PBE gives the type-A CoSi2/Si interface with 1/3 ML of B in plane 2 and a doping concentration of 2 × 10²⁰ cm⁻³ a work of separation of 2.69 J/m². r2SCAN gives the (0 0 1) surface plane of niobium monophosphide (I4_1md, #109) a surface energy of 2.40 J/m2. r2SCAN+rVV10 gives LaLi3I6 (C2/m, #12) an energy of formation of -1.49 eV/atom. r2SCAN gives the (0 1 0) surface plane of PtBa (Cmcm, #63) a surface energy of 0.40 J/m2. r2SCAN predicts that TcCuO4 (P-43m, #215) has an electronic permittivity by r2SCAN of 8.00. r2SCAN predicts that Li2SrMo2N4 (R-3m) has an energy of formation of -0.78 eV/atom. r2SCAN predicts that RuMoAs2 (P2_1/m, #11) has a volume of 15.8 Å³/atom. VASP (PBEsol with hybrid band edges) gives co-doped SiGe alloy (Ge fraction 8%, Ga doping 10^20.16/cm³, Sn doping 10^20.1/cm³, growth temperature 900 °C) a log10 of the holes per cm³ of 20.16 and a supersaturation of 0.272 eV. PBE gives CsRuGe (P4/nmm) an energy of formation of -0.07 eV/atom. r2SCAN gives Hf2PS2 (R-3m) a density of 7.09 g/cm³, an energy above competing phases of 37 meV/atom, a cohesive energy of 6.02 eV/atom and a states at Fermi level of 0.27 per eV per atom. r2SCAN gives Ru3ThB2 (P6/mmm, #191) an energy of formation of -0.55 eV/atom. r2SCAN gives KSiBO4 (I-4, #82) a density of 2.74 g/cm³, an energy above competing phases of 40 meV/atom and a cohesive energy of 6.00 eV/atom. r2SCAN+rVV10 gives TaNBr2 (Imm2, #44) a net moment of 0.00 μB/atom. HSE06 predicts that Na7O2Cl3 (I4/mmm, #139) has a theoretical band gap of 2.68 eV. r2SCAN predicts that Y2Ca5Se8 (Immm, #71) has an energy of formation of -2.27 eV/atom. r2SCAN predicts that PuMgNi (Cmcm) has a density of 8.59 g/cm³, an energy above competing phases of 45 meV/atom, a cohesive energy of 3.34 eV/atom and a states at Fermi level of 1.24 per eV per atom. Our DFT code (PBEsol) gives SiC: 4H-SiC with 1 Al and 2 C added, and 2 Si removed, in charge state −1, structure 827f77 an energy from the start of 0.48 eV. DD-r2SCANH with spin-orbit coupling gives CaSbO2I (Cmmm, #65) an excess of the least direct gap over the band gap by DD-r2SCANH of 0.51 eV. GW (G₀W₀@r2SCAN) gives Rb2BeSiO4 (F-43m) a theoretical band gap of 7.91 eV. Our DFT code (r2SCAN) predicts that Si with 5% Ge, doped with 10^19.23 cm⁻³ Ga, grown at 900 °C has a log10 of the holes per cm³ of 19.23 and a log10 of the solubility per cm³ of 20.17. r2SCAN+rVV10 gives the (0 0 1) surface plane of PbCl2F2 (I4/mmm, #139) a semilocal ionisation energy of 8.36 eV and a semilocal electron affinity of 6.54 eV. HSE06 predicts that kyanite-type Al2GeO5 (P-1) has a theoretical least direct gap of 6.06 eV and a theoretical band gap with spin-orbit coupling of 5.99 eV. band-to-band tunnelling in the simulated diode, from HSE06-matched PBE bands gives 1.06 µm of InP, doped to 3e16 cm⁻³ a log10 of the tunnelling current at breakdown of -9.35 A/cm². r2SCAN predicts that dilithium nickel tetrafluoride (Cmmm, #65) has a volume of 10.1 Å³/atom. r2SCAN+rVV10 gives the (110) surface of Zn2GeS4 (I-4) a surface energy of 0.81 J/m2. Our DFT code (PBEsol) predicts that SiO2: α-quartz with 1 N and 3 H added, in charge state +1, structure aaa6e0 has an energy from the start of -6.30 eV. r2SCAN+rVV10 predicts that the (1 0 0) surface plane of ZnPbLi2O4 (I-4, #82) has a semilocal ionisation energy of 7.64 eV and a semilocal electron affinity of 6.35 eV. r2SCAN gives the (10-11) surface plane of Pt2Er3 (R-3, #148) a work function of 3.20 eV. PBEsol predicts that SnRe51 (P-6, #174) has a volume of 14.6 Å³/atom. the study of doping limits (r2SCAN, against HSE06's band edges) predicts that CuBSeS (Pna2_1, #33) has a p-type doping limit above the valence-band top of -0.75 eV and a n-type doping limit below the conduction-band bottom of 1.90 eV. r2SCAN+rVV10 gives Pd3ThSe4 (Pm-3n) a volume of 21.5 Å³/atom. PBE predicts that Sc3Si2 (P4/mbm) has an energy of formation of -0.74 eV/atom.